Relaxed structures from a DFT study of CH4 adsorbed on bare Ru(10-10)

They can include metastable forms and reference structures, such as a clean host or a free molecule. Learned potentials proposed many of the starting structures, and made any amorphous part.

A slab (CH4Ru64), relaxed in r2SCAN+rVV10 with the first 32 atoms held:
69
Lattice="10.788 0 0 -5.394 8.5036 0 0 0 25" pbc="T T F"
Ru 0 1.063 5
Ru 2.697 1.063 5
Ru 5.394 1.063 5
Ru 8.091 1.063 5
Ru -2.697 5.315 5
Ru 0 5.315 5
Ru 2.697 5.315 5
Ru 5.394 5.315 5
Ru -1.349 3.189 5.779
Ru 1.349 3.189 5.779
Ru 4.045 3.189 5.779
Ru 6.743 3.189 5.779
Ru -4.045 7.441 5.779
Ru -1.349 7.441 5.779
Ru 1.349 7.441 5.779
Ru 4.045 7.441 5.779
Ru 1.349 1.063 7.336
Ru 4.045 1.063 7.336
Ru 6.743 1.063 7.336
Ru 9.44 1.063 7.336
Ru -1.349 5.315 7.336
Ru 1.349 5.315 7.336
Ru 4.045 5.315 7.336
Ru 6.743 5.315 7.336
Ru 0 3.189 8.114
Ru 2.697 3.189 8.114
Ru 5.394 3.189 8.114
Ru 8.091 3.189 8.114
Ru -2.697 7.441 8.114
Ru 0 7.441 8.114
Ru 2.697 7.441 8.114
Ru 5.394 7.441 8.114
Ru -0.001 1.064 9.704
Ru 2.697 1.061 9.702
Ru 5.396 1.064 9.704
Ru 8.091 1.059 9.705
Ru -2.697 5.317 9.702
Ru 0.002 5.314 9.704
Ru 2.697 5.319 9.705
Ru 5.393 5.314 9.704
Ru -1.35 3.19 10.468
Ru 1.35 3.188 10.468
Ru 4.044 3.188 10.468
Ru 6.744 3.19 10.468
Ru -4.051 7.441 10.477
Ru -1.342 7.441 10.477
Ru 1.347 7.441 10.481
Ru 4.047 7.441 10.481
Ru 1.352 1.067 12.018
Ru 4.043 1.067 12.018
Ru 6.739 1.067 12.013
Ru 9.443 1.067 12.013
Ru -1.352 5.311 12.018
Ru 1.345 5.31 12.013
Ru 4.049 5.31 12.013
Ru 6.746 5.311 12.018
Ru 0 3.189 12.688
Ru 2.697 3.193 12.687
Ru 5.394 3.189 12.688
Ru 8.091 3.185 12.687
Ru -2.697 7.441 12.684
Ru -0.019 7.441 12.685
Ru 2.697 7.441 12.726
Ru 5.413 7.441 12.685
H 2.733 6.51 14.772
H 2.659 8.362 14.765
C 2.696 7.438 15.369
H 1.794 7.404 15.977
H 3.595 7.477 15.98

A slab (CH4Ru64), relaxed in r2SCAN+rVV10 with the first 32 atoms held:
69
Lattice="10.788 0 0 -5.394 8.5036 0 0 0 25" pbc="T T F"
Ru 0 1.063 5
Ru 2.697 1.063 5
Ru 5.394 1.063 5
Ru 8.091 1.063 5
Ru -2.697 5.315 5
Ru 0 5.315 5
Ru 2.697 5.315 5
Ru 5.394 5.315 5
Ru -1.349 3.189 5.779
Ru 1.349 3.189 5.779
Ru 4.045 3.189 5.779
Ru 6.743 3.189 5.779
Ru -4.045 7.441 5.779
Ru -1.349 7.441 5.779
Ru 1.349 7.441 5.779
Ru 4.045 7.441 5.779
Ru 1.349 1.063 7.336
Ru 4.045 1.063 7.336
Ru 6.743 1.063 7.336
Ru 9.44 1.063 7.336
Ru -1.349 5.315 7.336
Ru 1.349 5.315 7.336
Ru 4.045 5.315 7.336
Ru 6.743 5.315 7.336
Ru 0 3.189 8.114
Ru 2.697 3.189 8.114
Ru 5.394 3.189 8.114
Ru 8.091 3.189 8.114
Ru -2.697 7.441 8.114
Ru 0 7.441 8.114
Ru 2.697 7.441 8.114
Ru 5.394 7.441 8.114
Ru 0 1.059 9.705
Ru 2.696 1.064 9.704
Ru 5.394 1.061 9.702
Ru 8.092 1.064 9.704
Ru -2.698 5.314 9.704
Ru 0 5.317 9.702
Ru 2.698 5.314 9.704
Ru 5.394 5.319 9.705
Ru -1.347 3.19 10.468
Ru 1.347 3.19 10.468
Ru 4.047 3.188 10.468
Ru 6.741 3.188 10.468
Ru -4.044 7.441 10.481
Ru -1.354 7.441 10.477
Ru 1.354 7.441 10.477
Ru 4.044 7.441 10.481
Ru 1.352 1.068 12.013
Ru 4.048 1.067 12.018
Ru 6.739 1.067 12.018
Ru 9.436 1.068 12.013
Ru -1.345 5.311 12.018
Ru 1.345 5.311 12.018
Ru 4.042 5.31 12.013
Ru 6.746 5.311 12.013
Ru 0 3.185 12.687
Ru 2.697 3.189 12.688
Ru 5.394 3.193 12.687
Ru 8.091 3.189 12.688
Ru -2.678 7.441 12.685
Ru 0 7.441 12.684
Ru 2.678 7.441 12.685
Ru 5.394 7.441 12.726
H 5.341 6.517 14.77
H 5.437 8.368 14.769
C 5.386 7.443 15.37
H -4.506 7.396 15.984
H 4.483 7.491 15.975

A slab (CH4Ru64), relaxed in r2SCAN+rVV10 with the first 32 atoms held:
69
Lattice="10.788 0 0 -5.394 8.5036 0 0 0 25" pbc="T T F"
Ru 0 1.063 5
Ru 2.697 1.063 5
Ru 5.394 1.063 5
Ru 8.091 1.063 5
Ru -2.697 5.315 5
Ru 0 5.315 5
Ru 2.697 5.315 5
Ru 5.394 5.315 5
Ru -1.349 3.189 5.779
Ru 1.349 3.189 5.779
Ru 4.045 3.189 5.779
Ru 6.743 3.189 5.779
Ru -4.045 7.441 5.779
Ru -1.349 7.441 5.779
Ru 1.349 7.441 5.779
Ru 4.045 7.441 5.779
Ru 1.349 1.063 7.336
Ru 4.045 1.063 7.336
Ru 6.743 1.063 7.336
Ru 9.44 1.063 7.336
Ru -1.349 5.315 7.336
Ru 1.349 5.315 7.336
Ru 4.045 5.315 7.336
Ru 6.743 5.315 7.336
Ru 0 3.189 8.114
Ru 2.697 3.189 8.114
Ru 5.394 3.189 8.114
Ru 8.091 3.189 8.114
Ru -2.697 7.441 8.114
Ru 0 7.441 8.114
Ru 2.697 7.441 8.114
Ru 5.394 7.441 8.114
Ru 0 1.059 9.705
Ru 2.696 1.064 9.704
Ru 5.394 1.061 9.702
Ru 8.092 1.064 9.704
Ru -2.698 5.314 9.704
Ru 0 5.317 9.702
Ru 2.699 5.314 9.704
Ru 5.394 5.319 9.705
Ru -1.347 3.19 10.468
Ru 1.347 3.19 10.468
Ru 4.047 3.188 10.468
Ru 6.741 3.188 10.468
Ru -4.044 7.441 10.481
Ru -1.354 7.441 10.477
Ru 1.355 7.441 10.477
Ru 4.044 7.441 10.481
Ru 1.352 1.068 12.013
Ru 4.049 1.067 12.018
Ru 6.739 1.067 12.018
Ru 9.436 1.068 12.013
Ru -1.345 5.311 12.018
Ru 1.345 5.311 12.018
Ru 4.042 5.311 12.013
Ru 6.746 5.31 12.013
Ru 0 3.185 12.687
Ru 2.697 3.189 12.688
Ru 5.394 3.193 12.687
Ru 8.091 3.189 12.688
Ru -2.678 7.441 12.685
Ru 0 7.441 12.684
Ru 2.678 7.441 12.685
Ru 5.394 7.441 12.726
H 5.368 6.516 14.769
H 5.421 8.369 14.769
C 5.395 7.443 15.369
H -4.492 7.416 15.978
H 4.495 7.469 15.979

A slab (CH4Ru64), relaxed in rev-vdW-DF2 with the first 32 atoms held:
69
Lattice="10.8452 0 0 -5.4226 8.5487 0 0 0 25.1325" pbc="T T F"
Ru 0 1.069 5.027
Ru 2.711 1.069 5.027
Ru 5.423 1.069 5.027
Ru 8.134 1.069 5.027
Ru -2.711 5.343 5.027
Ru 0 5.343 5.027
Ru 2.711 5.343 5.027
Ru 5.423 5.343 5.027
Ru -1.356 3.206 5.81
Ru 1.356 3.206 5.81
Ru 4.066 3.206 5.81
Ru 6.779 3.206 5.81
Ru -4.066 7.48 5.81
Ru -1.356 7.48 5.81
Ru 1.356 7.48 5.81
Ru 4.066 7.48 5.81
Ru 1.356 1.069 7.375
Ru 4.066 1.069 7.375
Ru 6.779 1.069 7.375
Ru 9.49 1.069 7.375
Ru -1.356 5.343 7.375
Ru 1.356 5.343 7.375
Ru 4.066 5.343 7.375
Ru 6.779 5.343 7.375
Ru 0 3.206 8.157
Ru 2.711 3.206 8.157
Ru 5.423 3.206 8.157
Ru 8.134 3.206 8.157
Ru -2.711 7.48 8.157
Ru 0 7.48 8.157
Ru 2.711 7.48 8.157
Ru 5.423 7.48 8.157
Ru 2.711 1.066 9.749
Ru -2.711 5.346 9.748
Ru -0.002 1.069 9.75
Ru 5.424 1.069 9.75
Ru 8.134 1.065 9.752
Ru 0.002 5.343 9.75
Ru 2.711 5.347 9.751
Ru 5.421 5.343 9.75
Ru -1.357 3.207 10.518
Ru 1.357 3.205 10.518
Ru 4.066 3.205 10.518
Ru 6.779 3.207 10.518
Ru -4.073 7.48 10.525
Ru -1.349 7.48 10.525
Ru 1.355 7.48 10.531
Ru 4.067 7.48 10.531
Ru 1.359 1.072 12.077
Ru 4.064 1.072 12.076
Ru 6.774 1.073 12.073
Ru 9.494 1.073 12.073
Ru -1.359 5.339 12.076
Ru 1.352 5.338 12.072
Ru 4.071 5.338 12.072
Ru 6.781 5.339 12.076
Ru -2.711 7.48 12.749
Ru -0.02 7.48 12.749
Ru 5.442 7.48 12.749
Ru 0 3.206 12.753
Ru 2.711 3.209 12.752
Ru 5.423 3.206 12.753
Ru 8.134 3.203 12.753
Ru 2.711 7.48 12.789
H 2.717 6.54 14.862
H 2.7 8.405 14.859
C 2.709 7.473 15.467
H 1.8 7.466 16.08
H 3.616 7.483 16.081

A slab (CH4Ru64), relaxed in vdW-DF2 with the first 32 atoms held:
69
Lattice="11.1785 0 0 -5.5893 8.8114 0 0 0 25.905" pbc="T T F"
Ru 0 1.101 5.181
Ru 2.795 1.101 5.181
Ru 5.589 1.101 5.181
Ru 8.384 1.101 5.181
Ru -2.795 5.507 5.181
Ru 0 5.507 5.181
Ru 2.795 5.507 5.181
Ru 5.589 5.507 5.181
Ru -1.398 3.304 5.988
Ru 1.398 3.304 5.988
Ru 4.191 3.304 5.988
Ru 6.987 3.304 5.988
Ru -4.191 7.71 5.988
Ru -1.398 7.71 5.988
Ru 1.398 7.71 5.988
Ru 4.191 7.71 5.988
Ru 1.398 1.101 7.602
Ru 4.191 1.101 7.602
Ru 6.987 1.101 7.602
Ru 9.782 1.101 7.602
Ru -1.398 5.507 7.602
Ru 1.398 5.507 7.602
Ru 4.191 5.507 7.602
Ru 6.987 5.507 7.602
Ru 0 3.304 8.408
Ru 2.795 3.304 8.408
Ru 5.589 3.304 8.408
Ru 8.384 3.304 8.408
Ru -2.795 7.71 8.408
Ru 0 7.71 8.408
Ru 2.795 7.71 8.408
Ru 5.589 7.71 8.408
Ru 2.795 1.101 10.05
Ru -2.795 5.509 10.049
Ru -0.001 1.102 10.05
Ru 5.59 1.102 10.05
Ru 8.384 1.102 10.052
Ru 0.001 5.507 10.05
Ru 2.795 5.507 10.052
Ru 5.588 5.507 10.05
Ru -1.398 3.306 10.842
Ru 1.398 3.304 10.842
Ru 4.192 3.304 10.842
Ru 6.987 3.306 10.842
Ru -4.196 7.71 10.845
Ru -1.394 7.71 10.845
Ru 1.399 7.71 10.85
Ru 4.191 7.71 10.85
Ru 1.398 1.104 12.458
Ru 4.191 1.104 12.458
Ru 6.985 1.107 12.456
Ru 9.783 1.107 12.456
Ru -1.398 5.505 12.458
Ru 1.396 5.503 12.456
Ru 4.193 5.503 12.456
Ru 6.987 5.505 12.458
Ru 0 3.305 13.147
Ru 2.795 3.304 13.146
Ru 5.589 3.305 13.146
Ru 8.384 3.305 13.146
Ru -2.795 7.71 13.141
Ru -0.009 7.71 13.14
Ru 2.795 7.711 13.149
Ru 5.598 7.71 13.14
H 2.819 6.81 15.93
H 2.766 8.602 15.91
C 2.791 7.713 16.544
H 1.896 7.693 17.166
H 3.683 7.747 17.17
